Simulation summary

| Formula | System | Method | Remark | Passivation reaction energy E_r w.r.t. F2 molecules, with the Fermi energy at the centre of the 4H-SiC band gap (negative values exothermic) [eV] | Reaction energy for defect + HF → passivated defect + 1/2 H2 (negative if exothermic), Fermi level at midgap of 4H-SiC [eV] |
|---|---|---|---|---|---|
| C_Si + F near the 4H-SiC/SiO2 interface (polar faces) | interface 1 (SiO2 on the silicon face, (0001), of 4H-SiC), 3.2 Å into the 4H-SiC | HSE06 | one site in one model; its depth differs with its charge; not checked against measurements | -0.14 | 2.76 |